Computed values

V2CaO6 (Pmn21, no. 31) by r2SCAN meta-GGA -> energy separation between the two highest valence bands 0.19 eV
ScCuCaTeSe2 (Cmcm, no. 63) by r2SCAN meta-GGA -> energy separation between the two highest valence bands 0.12 eV
Sn4TeS3 (Pmn21, no. 31) by r2SCAN+rVV10 -> energy separation between the two highest valence bands 0.00 eV
SrP2 (P21/c, no. 14) by r2SCAN meta-GGA -> energy separation between the two highest valence bands 0.21 eV
K3TiO3NH2 (P-1, no. 2) by r2SCAN meta-GGA -> energy separation between the two highest valence bands 0.00 eV
Na2PrErSe4 (P2/m) by r2SCAN+rVV10 -> energy separation between the two highest valence bands 0.00 eV
C6H6N4O8 (P-1) by r2SCAN+rVV10 -> energy separation between the two highest valence bands 0.13 eV
Ag2KRb3Sb2 (Pm, no. 6) by r2SCAN+rVV10 -> energy separation between the two highest valence bands 0.11 eV
C4H12Cl3N4O2Rh (P-1, no. 2) by r2SCAN+rVV10 -> energy separation between the two highest valence bands 0.02 eV
BaAu2Te2S6 (P-1) by r2SCAN+rVV10 -> energy separation between the two highest valence bands 0.12 eV
K3NdSm2Te6 (C2/m) by r2SCAN+rVV10 -> energy separation between the two highest valence bands 0.00 eV
TaCaO2N (I4/mcm, no. 140) by r2SCAN meta-GGA -> energy separation between the two highest valence bands 0.40 eV
C12H14N4O6 (P-1, no. 2) by r2SCAN+rVV10 -> energy separation between the two highest valence bands 0.45 eV
Tl2B12H12 (Fm-3, no. 202) by r2SCAN meta-GGA -> energy separation between the two highest valence bands 0.54 eV
Mg2BeCl6 (C2/c) by r2SCAN+rVV10 -> energy separation between the two highest valence bands 0.00 eV
ZnCdTeSe (Cc, no. 9) by r2SCAN+rVV10 -> energy separation between the two highest valence bands 0.02 eV
Na3MoN3 (Cc) by r2SCAN meta-GGA -> energy separation between the two highest valence bands 0.02 eV
Ba6SbP3 (P21/m, no. 11) by r2SCAN+rVV10 -> energy separation between the two highest valence bands 0.11 eV
MgBaP2O7 (P21/c, no. 14) by r2SCAN meta-GGA -> energy separation between the two highest valence bands 0.00 eV
AlGaCu2Te4 (I-42m, no. 121) by r2SCAN+rVV10 -> energy separation between the two highest valence bands 0.00 eV
C9H8Cl3NO2 (P-1, no. 2) by r2SCAN+rVV10 -> energy separation between the two highest valence bands 0.21 eV
SnInAsSe (P3m1, no. 156) by r2SCAN+rVV10 -> energy separation between the two highest valence bands 0.91 eV
InBi2K3S6 (C2/m, no. 12) by r2SCAN+rVV10 -> energy separation between the two highest valence bands 0.11 eV
InBaCsF6 (Imma, no. 74) by r2SCAN meta-GGA -> energy separation between the two highest valence bands 0.14 eV